First-principles data

HISS run on O vacancy near the interface of orthorhombic HfO₂(100) on amorphous Al₂O₃, orthorhombic HfO₂, 5.9 Å from interface 1, Hf CN = 3 (remark: one site in one model; a metastable level in HSE06; the same calculation in HSE06 missed its lab check) finished: thermodynamic transition level (+1/0) with respect to the valence band maximum of orthorhombic HfO₂ = 4.82 eV, thermodynamic transition level (0/-1) with respect to the valence band maximum of orthorhombic HfO₂ = 6.07 eV, thermodynamic transition level (-1/-2) with respect to the valence band maximum of orthorhombic HfO₂ = 5.92 eV
rev-vdW-DF2 run on loss of one F atom from adsorbed MoF₅ to the Mo(110) surface, leaving MoF₄* and F*, at an aluminum precoverage of 14.3 atoms per nm², periodic surface cell of 1.12 square nanometres finished: breaking Mo-F bond distance at the TS = 2.62 Å, magnitude of the imaginary frequency at the transition state in the rigid-slab approximation = 71 cm⁻¹, Q_ads^TS (Bader, net) = -3.82 e, ZPE correction to the forward barrier = -0.01 eV
RPBE ΔSCF on r2SCAN+rVV10 geometries run on 0.25 ML O(hcp)/Ru(0001)-(2×2), C atom (in C12H9Co2O6; bonded to O and Co, and to 3 Ru of the surface; one of 2 alike) of reacted dicobalt hexacarbonyl tert-butylacetylene (split into C12H9Co2O6 (on O and Ru) and H (on Ru)), 0.57 nm⁻² coverage (remark: its lab check passed, but had no case like this; other products may be lower) finished: C 1s core-level binding energy relative to EF (calibrated against one experimental peak) = 285.31 eV
r2SCAN meta-GGA run on amorphous In-Ga-Zn-O (In:Ga:Zn = 1:1:4), O atom (bonded to 1 In and 2 Ga; 2.86 Å from the defect) at an O vacancy with one H 3.0 Å away (charge -1; as H on metal; the missing O was bonded to 1 In and 2 Zn; the metals nearest to the vacant site are In at 1.5 Å, Zn at 1.7 Å, Zn at 2.6 Å, Ga at 3.1 Å and Zn at 3.1 Å) (remark: not checked against measurements; a learned potential made the glass; metals trap two of the electrons, and in HSE06 such forms are almost never as stable as charge +1; without the cell's charged background, about 0.2 eV higher per unit of positive charge; with the core hole its sign may differ) finished: O 1s XPS binding energy shift (initial-state approximation) referenced to the mean of all O sites in the defect-free film = -0.06 eV, ΔEB(O 1s, initial state) with respect to the same site in the defect-free cell = 0.05 eV
HSE06 at r2SCAN's lattice run on AlN, Be_Al-Ge_Al associate, q = +1, point group C1 finished: average Be–N bond length over 2 bonds to the defect Be = 1.702 Å
RPBE//rev-vdW-DF2 run on reaction Ir(CH2CHCHCH2)(Cp)* → Ir(cyclo[CCHCHCHCH])(CH2CHCHCH2)* + H* on Ir(211) precovered with 7.7 O per nm², periodic surface cell of 1.82 square nanometres (remark: the reactant is unbound in this method, so this means little) finished: activation energy (Ea) relative to the adsorbed reactant state = 1.46 eV
rev-vdW-DF2 run on amorphous InGaZnO₄ with a surface OH density of 6.9 nm⁻², band of the Ga-O stretch of O bonded to Ga and Si (mixed with the Si-O stretch of O bonded to Ga and Si; 2 modes per cell) at the reacting site after the step O-H* + O-SiH3* → (O)2SiH2* + H2 (earlier: SiH3(NiPr2) binds at O-H and loses NiPr2 as HNiPr2), slab model with a cell area of 1.2 nm² (remark: not checked against measurements; one small patch, and a learned potential made the glass; the product may have lower forms) finished: infrared intensity per cell for polarization perpendicular to the surface = 16 km/mol
r2SCAN meta-GGA run on amorphous Ga₂O₃, O atom (bonded to 3 Ga; 3.30 Å from the defect) at an O vacancy (charge 0; the missing O was bonded to 4 Ga; nearest metals Ga at 1.2 Å, Ga at 1.7 Å, Ga at 2.2 Å, Ga at 2.5 Å and Ga at 3.5 Å) (remark: not checked against measurements; a learned potential made the glass; with the core hole its sign may differ) finished: O 1s XPS binding energy shift (initial-state approximation) referenced to the mean of all O sites in the defect-free film = 0.43 eV, ΔEB(O 1s, initial state) with respect to the same site in the defect-free cell = 0.05 eV